DFT results

## Ga₀.₇₅Sc₀.₂₅N (wurtzite), B content 8.33% of cation sites, fully relaxed, single Ga₃₂Sc₁₂B₄N₄₈ SQS, single domain
LDA results
remark: not checked against measurements
C11: 275 GPa
C12: 134 GPa
C13: 117 GPa
C33: 266 GPa
C44: 77 GPa

## Ce-doped polar orthorhombic Hf₀.₅Zr₀.₅O₂ (Pca2₁) with Ce on 6.25% of cation sites, biaxially strained (0%) (001) film, one Hf₁₅Zr₁₅Ce₂O₆₄ special quasi-random supercell, monodomain state, direction 1 the long axis and direction 3 the polar axis, with P measured from fluorite
r2SCAN+rVV10 results
remark: not checked against measurements
C11: 378 GPa
C22: 394 GPa
C33: 383 GPa
C23: 132 GPa
C13: 116 GPa
C12: 151 GPa

## wurtzite GaN with Zn on 8.33% of the cation sites and O on 8.33% of the anion sites, stress-free, one quasi-random Ga44Zn4N44O4 cell, single domain
LDA results
remark: not checked against measurements
C11: 348 GPa
C12: 137 GPa
C13: 102 GPa
C33: 389 GPa
C44: 89 GPa

## Zn/Ta co-substituted wurtzite GaN with cation-site fractions of 33.3% Zn and 16.7% Ta, fully relaxed, single Ga₂₄Zn₁₆Ta₈N₄₈ SQS, single domain
HSE06 results
remark: not checked against measurements
C11: 279 GPa
C12: 123 GPa
C13: 99 GPa
C33: 245 GPa
C44: 73 GPa

## polar orthorhombic (space group No. 29) Hf₀.₅Zr₀.₅O₂ with Ge on 3.12% of cation sites and uncompensated V_O on 3.12% of the O sublattice, zero stress, single Zr₁₆Hf₁₅GeO₆₂ SQS, single domain, axis 1 ∥ long axis, axis 3 ∥ P (fluorite reference)
r2SCAN results
remark: not checked against measurements
C11: 340 GPa
C22: 364 GPa
C33: 356 GPa
C23: 120 GPa
C13: 100 GPa
C12: 131 GPa

## Ge-doped polar orthorhombic Hf₀.₅Zr₀.₅O₂ (Pca2₁) with Ge on 6.25% of cation sites, biaxially strained (0%) (111) film, one Hf₁₅Zr₁₅Ge₂O₆₄ special quasi-random supercell, monodomain state, direction 1 the long axis and direction 3 the polar axis, with P measured from fluorite
r2SCAN results
remark: not checked against measurements
C11: 276 GPa
C22: 381 GPa
C33: 385 GPa
C23: 132 GPa
C13: 79 GPa
C12: 109 GPa

## Ca/Si co-substituted wurtzite Al₀.₆₇Sc₀.₃₃N with cation-site fractions of 2.08% Ca and 2.08% Si, fully relaxed, single Al₃₀Sc₁₆SiCaN₄₈ SQS, single domain
r2SCAN+rVV10 results
remark: not checked against measurements
C11: 303 GPa
C12: 147 GPa
C13: 133 GPa
C33: 207 GPa
C44: 99 GPa

## wurtzite ZnO with Na on 4.17% of the cation sites and compensating vacancies on 2.08% of the O sites, fully relaxed, single Zn₄₆Na₂O₄₇ SQS, single domain
r2SCAN results
remark: not checked against measurements
C11: 191 GPa
C12: 118 GPa
C13: 103 GPa
C33: 193 GPa
C44: 34 GPa

## Ca/Zr co-substituted wurtzite AlN with cation-site fractions of 8.33% Ca and 8.33% Zr, fully relaxed, single Al₄₀Ca₄Zr₄N₄₈ SQS, single domain
r2SCAN results
remark: not checked against measurements
C11: 326 GPa
C12: 136 GPa
C13: 115 GPa
C33: 288 GPa
C44: 100 GPa

## wurtzite GaN with Mg on 8.33% of the cation sites and Ti on 8.33% of the cation sites, (0001) film at 0% biaxial strain, one quasi-random Ga40Mg4Ti4N48 cell, single domain
PBEsol results
remark: not checked against measurements
C11: 313 GPa
C12: 129 GPa
C13: 100 GPa
C33: 321 GPa
C44: 82 GPa

## Mg/Zr co-substituted wurtzite GaN with cation-site fractions of 8.33% Mg and 8.33% Zr, (0001) film, biaxial strain ε = 0%, one Ga₄₀Mg₄Zr₄N₄₈ quasirandom cell, no domain walls
r2SCAN+rVV10 results
remark: not checked against measurements
C11: 320 GPa
C12: 136 GPa
C13: 107 GPa
C33: 322 GPa
C44: 85 GPa

## wurtzite Al₀.₆₇Sc₀.₃₃N with Mg on 18.8% of the cation sites and compensating vacancies on 6.25% of the N sites, fully relaxed, single Al₂₃Sc₁₆Mg₉N₄₅ SQS, single domain
r2SCAN+rVV10 results
remark: not checked against measurements
C11: 238 GPa
C12: 127 GPa
C13: 104 GPa
C33: 113 GPa
C44: 87 GPa